[DFT (PBEsol)] MnFeCo in #107, shear strain of +2.25% between the [100] and [001] directions (remark: doubtful): DOS within ~0.2 eV of EF = 1.488 states/eV per atom, mean Fermi speed = 2.548 10⁵ m/s, spin polarization near EF = -26.37 %, largest local magnetic moment (spin contribution) = 1.770 Bohr magnetons
[DFT (PBEsol)] Ni2AgCuAl2 in #38, ε_biax = +1.2% in the (001) plane: DOS within ~0.2 eV of EF = 0.385 states/eV per atom, strain energy Es = 3.681 meV per atom, mean in-plane stress (negative in compression) = 3.288 GPa
[DFT (LDA)] Co3NiSi4 in #146, pressure: 1.5 GPa: DOS within ~0.2 eV of EF = 0.380 states/eV per atom
[DFT (PBEsol)] GeSi2C2Sn in #156, ε_biax = +3.6% in the (0001) plane: DOS within ~0.2 eV of EF = 0.112 states/eV per atom, strain energy Es = 29.04 meV per atom, mean in-plane stress (negative in compression) = 7.929 GPa
[PW91] V2Te3S, sheet: DOS within ~0.2 eV of EF = 0.427 states/eV per atom, spin polarization near EF = -19.59 %, largest local magnetic moment (spin contribution) = 0.827 Bohr magnetons
[AM05] TaWSi4 in Cmmm: DOS within ~0.2 eV of EF = 0.236 states/eV per atom
[DFT (PBE)] hcp osmium: DOS within ~0.2 eV of EF = 0.575 states/eV per atom, mean Fermi speed = 7.963 10⁵ m/s
[DFT (PBE)] NaCl-type lanthanum monoselenide: DOS within ~0.2 eV of EF = 0.640 states/eV per atom, mean Fermi speed = 6.451 10⁵ m/s, modulus of rigidity (Hill average) = 31.58 GPa, modulus of elasticity (Hill average) = 82.21 GPa, c11 = 169.2 GPa, c12 = 19.00 GPa
[DFT (r2SCAN)] TiWRu2 in P4/mmm, on the lattice of TiNbRu2: DOS within ~0.2 eV of EF = 0.843 states/eV per atom, mean Fermi speed = 3.387 10⁵ m/s
[DFT (PBE)] alpha-nickel(II) sulfide, ε_biax = +3.6% in the (0001) plane: DOS within ~0.2 eV of EF = 0.764 states/eV per atom, mean Fermi speed = 3.273 10⁵ m/s, strain energy Es = 23.43 meV per atom, mean in-plane stress (negative in compression) = 7.514 GPa
[DFT (LDA)] Fe5Co2Pt2Ni in #123: DOS within ~0.2 eV of EF = 0.851 states/eV per atom, spin polarization near EF = -55.46 %, largest local magnetic moment (spin contribution) = 2.687 Bohr magnetons
[SCAN] Fe5Pt3 in #229, constrained to the Fe5Ni3 lattice: DOS within ~0.2 eV of EF = 0.933 states/eV per atom, spin polarization near EF = -73.56 %, largest local magnetic moment (spin contribution) = 2.917 Bohr magnetons
[DFT (LDA)] VHfSSe3 in #156: DOS within ~0.2 eV of EF = 0.389 states/eV per atom, spin polarization near EF = 28.20 %, largest local magnetic moment (spin contribution) = 0.905 Bohr magnetons
[r²SCAN+rVV10] tetragonal rutile vanadium dioxide, ε_[001] = -2%, uniaxial: DOS within ~0.2 eV of EF = 0.425 states/eV per atom, spin polarization near EF = 99.98 %, largest local magnetic moment (spin contribution) = 1.103 Bohr magnetons
[DFT (PBEsol)] TlAlAs2 in #123: DOS within ~0.2 eV of EF = 0.387 states/eV per atom
[DFT (r2SCAN)] Ni2ReSn in #225, constrained to the Ni2MnSn lattice: DOS within ~0.2 eV of EF = 0.660 states/eV per atom, mean Fermi speed = 3.386 10⁵ m/s, spin polarization near EF = 3.17 %, largest local magnetic moment (spin contribution) = 1.387 Bohr magnetons